We ran r2SCAN meta-GGA on an In atom (with a share of the trapped electrons; neighbours O at 2.09, 2.11, 2.14 and 2.33 Å; nearest metal Ga at 2.63 Å; 1.98 Å from the defect) at an O vacancy holding one H (charge -1; as H on metal; the missing O was bonded to 2 In, 1 Ga and 1 Zn; nearest metals Zn at 1.7 Å, Ga at 1.7 Å, In at 2.0 Å, In at 2.3 Å and Zn at 3.2 Å) in amorphous InGaZnO4 (cooled at 3 K/ps) (remark: a learned potential made the glass; it may ionize in a larger cell; metals trap two of the electrons, and in HSE06 such forms are almost never as stable as charge +1) and found that its change in s-orbital occupation in the atomic sphere relative to the same atom in the defect-free structure is 0.09.
We ran optB88-vdW//rev-vdW-DF2 on the surface reaction CH₃C(O)NCH₂(ads) + O(ads) → CH₃C(O)NCH(ads) + OH(ads) on Cu(111) (remark: the same calculation in rev-vdW-DF2 missed its lab check) and found that its energy barrier measured from the isolated adsorbed reactants is 1.05 eV.
When Ta single atom on defective free-standing 1H-MoS₂ monolayer with a seven-atom vacancy (1 Mo + its 6 S neighbours) is calculated with r2SCAN+rVV10 (remark: this method missed its lab check; the empty opening is metastable), the E_ads at the most favorable site, referenced to the isolated atom, positive for binding is 9.85 eV, the E_TS (through-sheet penetration, free atom = 0) is -8.96 eV, the most favorable site energy measured from bulk tantalum is -1.54 eV, the saddle-point energy for Ta permeation through the sheet, relative to bulk Ta is -0.65 eV, the relative energy of the deepest site (zero: adatom on pristine sheet) is -6.73 eV and the energy at the through-sheet saddle point with respect to an adatom on the defect-free sheet is -5.84 eV.
When Pt₂Al₃ [P3̄m1] is calculated with PBEsol + defect scattering theory (remark: not checked against measurements; this defect holds the excess only below a site fraction of about 1e-07 at 400 °C), the specific residual resistivity of excess Al present as Al_i, per at.% at low concentration is 11.3 micro-ohm cm.
When H2 adsorbed on a full inhibitor layer of aniline (bound by aniline + OH* → C6H6N* + H2O; 3.6 per nm²) on native cobalt oxide, modelled as wurtzite CoO(0001) with 5.7 bridging OH/nm² (1.40 nm² cell, gas at 10 Pa) is calculated with transition-state theory on HSE06-D3(BJ)//r2SCAN+rVV10 (remark: r2SCAN+rVV10 missed its lab check on layers' densities and losses; includes a rearrangement of the surface; the reference surface relaxed to a lower form), the log10(θ) at adsorption-desorption equilibrium for the intact molecule, 250 °C, reactions ignored is -8.1.
When the reaction O-H* + HfI4 → O-HfI3* + HI at a full inhibitor layer of (dimethylamino)trimethylsilane (bound by SiMe3(NMe2) + H* → SiC3H9* + C2H7N; 2.5 per nm²), less one molecule per cell, on a-HfO₂ (6.7 OH/nm²) (1.19 nm² cell, gas at 10 Pa) is calculated with transition-state theory on rev-vdW-DF2//r2SCAN+rVV10 (remark: not checked against measurements; a higher saddle may lie on the way; a lower path may exist; from a constrained structure, not a true saddle; one patch of a glass that a learned potential made; the rate leaves out the wait in a deeper state, so may be far too fast; the top may be a constrained point on the way into the layer; with estimated vibrations), the Arrhenius activation energy of the surface reaction starting from the adsorbed state at 250 °C is 0.67 eV, the base-10 logarithm of the unimolecular rate constant from the adsorbed state in s⁻¹ at 250 °C is 7.0, the log10 of the backward rate constant (s⁻¹) at 250 °C is -0.8 and the log10 of the probability of reaction per gas-surface collision at 250 °C is -3.6.
We ran PBE0-D3(BJ)//ωB97X-D3(BJ) on the gas-phase ion-pair formation e⁻ + Ru(EtCp)Me → RuMe⁺ + EtCp⁻ + e⁻ (remark: not checked against measurements; a ground state's spin is unsure) and found that its 0 K thermochemical limit for the reaction is 9.60 eV.
We ran r2SCAN ΔSCF on r2SCAN+rVV10 geometries on a C atom (in a molecule with no bond to the surface; bonded to 3 H and Si; one of 2 alike) of intact adsorbed SiMe2(NMe2)2 on amorphous SiO2 with 4.1 OH per nm² (coverage 0.69 per nm²) (remark: not checked against measurements; one small patch, and a learned potential made the glass; the surface is metastable, as it has a lower form) and found that its carbon 1s core-level shift (CLS) vs. the C atom with 3 H and one Si as nearest neighbours in the free SiMe2(NMe2)2 molecule is 0.73 eV, its initial-state C 1s binding-energy shift vs. C bound to 3 H and Si in gas-phase bis(dimethylamino)dimethylsilane is 1.19 eV and its final-state contribution to the C 1s binding-energy shift relative to C bonded to 3 H and Si in gas-phase SiMe2(NMe2)2 is -0.46 eV.
We ran r2SCAN + T-matrix and Boltzmann transport on Mg on C's site in 4H-SiC [P63mc] (4H polytype, quasi-cubic (k) C site, neutral, Mg relaxed off the site, like an interstitial beside a vacancy, 1e20 defects/cm³, 300 K, relaxation-time approximation) (remark: this method missed its lab check) and found that its 50% accumulation frequency of the lattice thermal conductivity is 2.4 THz and its MFP at the 50% point of the phonon thermal conductivity accumulation function is 2800 nm.
We ran RPBE on r2SCAN geometries on germanium on a ruthenium site at a coherent twin boundary (CTB) on (111) in Ru [Fm3̄m] (remark: not checked against measurements; the reference site may not be converged) and found that its segregation energy at the site closest to the fault plane (negative = bound) is 0.161 eV and its segregation energy at the lowest-energy site near the fault (negative = bound) is -0.028 eV.
When wurtzite Al0.75Sc0.25N with B on 8.33% of the cation sites ((0001) film at -1% biaxial strain, one quasi-random Al32Sc12B4N48 cell, lowest unconstrained path found for polarization reversal in 48 formula units) is calculated with r2SCAN+rVV10 (remark: not checked against measurements), the ferroelectric switching barrier is 60.7 meV per formula unit.
We ran r2SCAN meta-GGA on an O atom (bonded to 1 In, 1 Ga and 2 Zn; 3.45 Å from the defect) at interstitial H (charge -1; as a hydroxyl; nearest metals Zn at 2.4 Å, Zn at 2.4 Å, Zn at 2.6 Å, In at 2.6 Å and In at 2.7 Å) in amorphous oxide with a metal composition of In:Ga:Zn = 3:1:2 (remark: such values missed their lab check; a learned potential made the glass; it may ionize in a larger cell; metals trap two of the electrons, and in HSE06 such forms are almost never as stable as charge +1) and found that its C_Q(¹⁷O) is 2.11 MHz and its quadrupole asymmetry parameter η is 0.54.